First-principles data

1. lithium magnesium neptunium sulfide (Li₂Mg₃NpS₆) (C2/m): r²SCAN electron effective mass 9.50 m_e
2. rubidium thallium indium bromide (RbTl₂In₃Br₆) (C2/m): r2SCAN+rVV10 electron effective mass 0.38 m_e
3. barium gallium oxide (Ba₅Ga₆O₁₄) (Cmc2₁): r²SCAN electron effective mass 0.39 m_e
4. sodium lead plutonium sulfide (Na₂Pb₃PuS₆) (C2/m): r2SCAN+rVV10 electron effective mass 12.00 m_e
5. cesium tantalum oxide (Cs₈Ta₆O₁₉) (I4/m): r²SCAN electron effective mass 0.78 m_e
6. barium silver zirconium fluoride (BaAgZrF₇) (Pnma): r²SCAN electron effective mass 0.73 m_e
7. Th(SO₄)(TeO₃) (P2₁/c): r²SCAN electron effective mass 4.80 m_e
8. zirconium tin sulfide (Zr₃Sn₂S₈) (C2/m): r2SCAN+rVV10 electron effective mass 0.53 m_e